Computed values

1. CdZn5Se4Te2 [P31m], in the unit cell of MgZn5Se4Te2: DFT-r2SCAN hole conductivity effective mass (directional harmonic mean) 0.299 m0
2. Ni7Mg [Fm-3m]: WC magnetic moment per atom 0.4 μB per atom
3. RhCu3 [I4/mmm]: DFT-PBEsol average volume per atom 12 A^3/atom
4. Pb3Si2O7 [R-3c]: SCAN0 theoretical smallest direct gap 4.440 eV
5. Cu3BiTe4 [I-42m]: OFR2 DOS within ~0.2 eV of EF 0.594 states/eV per atom
6. Cu2MnTiS4 [Fmm2], in the unit cell of Cu2MnZrS4: HISS maximum local spin moment 4.573 μ_B
7. Lu3CAs [Cmcm]: DFT-r2SCAN DOS within ~0.2 eV of EF 0.606 states/eV per atom
8. alpha-tetrathiafulvalene (C6H4S4), under an applied pressure of 1 GPa: HSE06+D3(BJ) theoretical band-gap energy 2.0 eV